Simulation summary

gas-phase reaction ZrCl2 → ZrCl + Cl
functional: a collision-limit estimate on ωB97M(2)//PBE0-D3(BJ)
remark: not checked against measurements; a ground state's spin is unsure; spin-orbit coupling is treated only roughly
log10 of an upper bound on the high-pressure rate constant in s⁻¹ (200 °C): -42.4
log10 of an upper bound on the high-pressure rate constant in s⁻¹ (300 °C): -32.3
log10 of an upper bound on the high-pressure rate constant in s⁻¹ (400 °C): -25.1

clean Cu(111) surface, reaction MoCl5 → MoCl4* + Cl* at a full inhibitor layer of ethanol (bound by EtOH → C2H5O* + ½ H2; 4.7 per nm²), surface cell area 1.48 nm²
functional: r2SCAN+rVV10
remark: an unconfirmed saddle; the inhibitors move aside, over an unknown barrier
reacting Mo-Cl distance at the transition state: 3.40 Å
reacting Cl-Cu distance at the transition state: 2.40 Å

clean Mo(110) surface, reaction C3H10NSi* + H2 → C3H11NSi + H* at a full inhibitor layer of hexamethyldisilazane (bound by SiMe3(NHSiMe3) → SiC3H10N* + SiC3H9*; 1.3 per nm²), 1.54 nm² periodic slab, gas held at 10 Pa
functional: transition-state theory on r2SCAN+rVV10
remark: this method missed its lab check on layers' densities and losses; a barrierless path may exist; a higher saddle may lie on the way
log10 of the net rate per site in s⁻¹, ignoring competing reactions (150 °C): -12.0
log10 of the net rate per site in s⁻¹, ignoring competing reactions (250 °C): -6.2
log10 of the net rate per site in s⁻¹, ignoring competing reactions (350 °C): -2.5
log10 of the net rate per site in s⁻¹, ignoring competing reactions (450 °C): -0.1

NO adsorbed on Al/Ir-terminated IrAl(110)
functional: r2SCAN+rVV10//rev-vdW-DF2
remark: the same calculation in rev-vdW-DF2 missed its lab check on binding energies
harmonic free energy of adsorption at 10 Pa (200 °C): -0.83 eV
harmonic free energy of adsorption at 10 Pa (300 °C): -0.59 eV
harmonic free energy of adsorption at 10 Pa (400 °C): -0.35 eV

cubic Al2Lu (Fd-3m, #227), Al-rich by 0.2 at.%
functional: PBEsol + dilute-defect thermodynamics
remark: the same calculation in r2SCAN missed its lab check on diffusion in compounds; a lower path may exist
effective activation energy at 300 °C of diffusion by the Lu interstitial, formation plus migration: 6.84 eV

the reaction NH2* → NH* + H* on Mo/Si-terminated tetragonal MoSi2(110)
functional: rev-vdW-DF2
remark: this method missed its lab check; a much lower path may exist
activation barrier from the adsorbed reactant: 1.14 eV

unpassivated silicon (100) in the p(2×2) tilted-dimer structure, Cl atom (bonded to Si of the surface) of reacted SiCl4 (split into Cl3Si (on Si) and Cl (on Si)), adsorbed at an areal density of 0.85/nm²
functional: r2SCAN ΔSCF on r2SCAN+rVV10 geometries
remark: not checked against measurements; other products may be lower
core-level Cl 2p3/2 binding-energy shift (relative to Cl bonded to Si in gaseous SiCl4): -2.72 eV
initial-state part of the Cl 2p3/2 shift (relative to Cl bonded to Si in gaseous SiCl4): -0.56 eV
final-state (screening) part of the Cl 2p3/2 shift (relative to Cl bonded to Si in gaseous SiCl4): -2.16 eV

the reaction Ru(dmbd)(CO)3* → Ru(CH3C(CH)C(CH2)CH3)(CO)3* + H* on Ru(0001) precovered with 10.1 H per nm², 1.59 nm² cell, dmbd: 2,3-dimethylbutadiene
functional: RPBE//rev-vdW-DF2
remark: the search may have missed a lower arrangement of the layer; it binds differently on the clean surface
energy of the transition state less that on the clean surface, both relative to the gas: 0.74 eV